Calculated properties

Formula & Space group & System & Theory & Remark & Highest-frequency Γ mode without LO–TO splitting [cm⁻¹] \\
\hline
BaSe2S & #113 & uniaxial [100] strain of -1% & hybrid DFT (HSE06) & without LO-TO splitting & 393 \\
ordered MgHf0.5Ti0.5N2 & #10 & - & DFT (PBEsol) & without LO-TO splitting & 695 \\
Al2WMo & P4mm & - & hybrid DFT (HSE06) & without LO-TO splitting & 373 \\
Sr2Sb2O2S3 & #12 & ε_biax = +2.4% in the (001) plane & DFT (PBEsol) & without LO-TO splitting & 615 \\